DFT results

La2NiS (Cmcm) by GGA-PBEsol -> formation energy -1.22 eV/atom